[HSE06 (relaxed in HSE06)] N on O's site in amorphous In-Ga-Zn oxide (In:Ga:Zn = 5:1:6), at an O site originally bonded to In at 1.99 Å, In at 2.19 Å, In at 2.20 Å, In at 2.24 Å (remark: a learned potential made the glass; not checked against measurements, and a related check on crystals missed; the RPA puts such levels lower in energy; one site in one model): (+/-) defect level below the bottom of the conduction band = 1.02 eV
[r2SCAN+rVV10] CF adsorbed on bare W(110), coverage 0.88 per nm², intact (remark: this method missed its lab check): adsorption energy, negative when adsorption is favourable = -5.80 eV
[optB88-vdW//r2SCAN+rVV10] non-crystalline SiO2 with 4.1 OH nm⁻², on which O-H* + MoOF4 → O-MoOF3* + HF has taken place, reaction MoOF3* + H2 → MoHOF2* + HF, 1.45 nm² cell (remark: not checked against measurements; one patch of a glass that a learned potential made; the slab has a lower form): activation energy Ea referenced to the adsorbed state = 1.83 eV, ETS − E(separated reactants) = 1.68 eV, reaction energy from the separated reactants to the adsorbed products = 1.29 eV, reaction energy from the separated reactants to the separated products = 1.38 eV, gaseous product desorption energy = 0.09 eV
[r2SCAN with HSE06 band edges] tetragonal PbTiO3 in P4mm, interstitial Mg (remark: a lower state may be missing; such peaks were too low in GaN): emission maximum assuming radiative hole capture by a center of charge +1 = 1.82 eV
[RPBE + defect scattering theory] ZrSi2 in Cmcm, W substitutional on Si (W_Si), the 4c Si site whose nearest neighbor is Si at 2.60 Å (remark: not checked against measurements): Δρ0,avg/c in the dilute limit = 123 μΩ cm per at.%
[GGA-PBEsol] CaMgPb in Pnma, r2SCAN structure, axes b < a < c (remark: its Fermi surface is small, so slight doping could change this greatly): Sharvin conductance per unit area through the (001) plane = 0.0546 ×10¹⁵ S/m², Sharvin conductance per unit area through the (100) plane = 0.0364 ×10¹⁵ S/m², Sharvin conductance per unit area through the (010) plane = 0.0496 ×10¹⁵ S/m², Sharvin conductance per unit area through the (110) plane = 0.0475 ×10¹⁵ S/m², Sharvin conductance per unit area through the (101) plane = 0.0490 ×10¹⁵ S/m², Sharvin conductance per unit area through the (011) plane = 0.0498 ×10¹⁵ S/m²
[r2SCAN+rVV10] TMIn on the bare GaAs(110) surface, coverage 0.74 per nm², intact (remark: this method missed its lab check; partly dissociated, with a bond stretched by over 18%; at best metastable, as a reacted form is lower in r2SCAN+rVV10): adsorption energy, negative when adsorption is favourable = -1.52 eV
[LC-ωPBE-D3(BJ)/SMD//B3LYP-D4] hydrolysis of the Si–C bond in Si(OH)3-C(SiH3)3 (a cluster model of SiC or SiCO) by water in aqueous solution, 3 further explicit waters, in pure water, direct path with no adduct (remark: this method missed its lab check): relative Gibbs energy of the pre-reactive complex (25 °C, separated reactants as zero) = 9.7 kJ/mol, Gibbs energy of the transition state relative to the separated reactants (Si-O forms, Si-C breaks and 4 H transfers, 25 °C) = 135.2 kJ/mol, free energy of the product complex with respect to the isolated reactants at 25 °C = -49.7 kJ/mol
[HSE06+rVV10 on r2SCAN+rVV10 geometries] one Pb atom on suspended single-layer 1H-WS2 with a vacancy cluster of one W plus three nearest-neighbour S atoms, cut from the top face, where it lands from above, in a periodic sheet of 77 atoms: ε_HOMO relative to E_vac on the atom's side = -5.23 eV, LUMO energy relative to the vacuum level on the atom's side = -4.44 eV
[optB88-vdW//rev-vdW-DF2] MoO2F2 adsorbed on Mo(110) with an H precoverage of 10.7 nm⁻², 1.12 nm² cell (remark: the same calculation in rev-vdW-DF2 missed its lab check on clean surfaces): surface binding energy of the adsorbate, Eb (negative if bound) = -3.55 eV
[harmonic transition-state theory on rev-vdW-DF2] reaction Ru(tmm)* + O* → Ru* + CH2C(CH2)CH2O* on Ru(10-15), tmm: trimethylenemethane (remark: this method missed its lab check on barriers; only an estimate, as no saddle converged): log10 of the forward rate coefficient in s⁻¹ per surface site at 200 °C, for unit coverages of the reactants = -11.0, log10 of the forward rate coefficient in s⁻¹ per surface site at 300 °C, for unit coverages of the reactants = -6.9, log10 of the forward rate coefficient in s⁻¹ per surface site at 400 °C, for unit coverages of the reactants = -4.0, log10 of the site-normalized backward rate constant in s⁻¹ at unit coverages, 300 °C = 4.0
[PBE0-D3(BJ)//ωB97X-D3(BJ)] gaseous WCl2(OH), name: dichloro(hydroxo)tungsten (remark: not checked against measurements): vertical ionization potential = 8.25 eV, EA (vertical) = 1.03 eV
[r2SCAN + Landauer transport] phosphorus impurity at the Σ5 (210)[001] symmetric tilt boundary in fcc copper, substituting for Cu, 1.17 solute atoms per nm² (remark: this method missed its lab check on pure metals' clean boundaries; may not be converged): solute-induced increase in specific grain boundary resistance = 0.128 fΩ m², resistance–area product (RA) = 0.270 fΩ m², mean electron reflectivity = 23.8 %, Landauer conductance per unit cross-sectional area = 0.8825 ×10¹⁵ S/m²
[HSE06 on r2SCAN+rVV10 geometries] Ti in place of Hf at the 180° domain wall on (100) in polar orthorhombic (Pca21) Hf0.5Zr0.5O2, with the tetragonal pattern reversed and the polar layers in register, cations ordered in planes that alternate along c, charge 0, defect at (0, 0, 0) of the non-polar parent's cell, one defect per 51 Å² of wall (remark: not checked against measurements): abs(ΔE) between the two domains = 0.003 eV
[r²SCAN] HfRhGe in P-62m, r2SCAN structure: average Fermi velocity = 3.20 ×10⁵ m/s
[r2SCAN ΔSCF on r2SCAN+rVV10 geometries] bare α-Al2O3 (0001) substrate, C atom (bonded to H and 2 C) of intact adsorbed acetylacetone (enol), coverage 0.73 per nm² (remark: not checked against measurements; at best metastable, as a reacted form is lower; less sure, as electrons probably drifted into a level that the hole pulls down): C 1s binding energy shift relative to C bonded to H and 2 C in gas-phase acetylacetone = 0.48 eV, final-state (screening) part of the C 1s shift (relative to C bonded to H and 2 C in gaseous Hacac) = -1.05 eV